RPBE run on CeNi₅B₂ (Immm) finished: adsorption energy of O by RPBE = -1.42 eV, adsorption energy of C by RPBE = 1.98 eV, adsorption energy of C less that of O by RPBE = 3.40 eV
r²SCAN run on MnNbO₄ (P1̄), neutral Vac_O finished: change of the net moment by a vacancy = 2 μB
r²SCAN run on CdZn₂₃Ga₂₄O₂₄N₂₄ (Cm) finished: magnetic moment = 0.00 μB/atom
r²SCAN+rVV10 run on Li3Ag3Sn (P63/m), (20-21) surface finished: surface energy = 0.96 J/m2
r²SCAN run on CaNi₅Si₃ (Cmcm) finished: formation energy = -0.60 eV/atom
r²SCAN+rVV10, without spin-orbit coupling, over all directions run on RbYZnS₃ (Cmcm) finished: electron effective mass = 0.69 m_e
r²SCAN run on Cs₃LaF₆ (C2/m) finished: magnetic moment = 0.00 μB/atom
the study of a defect (r²SCAN, against HSE06's band edges) run on LiSrYS₃ (Pnma), Hᵢ finished: defect's formation energy in mid-gap, under the growth that favours it = 1.04 eV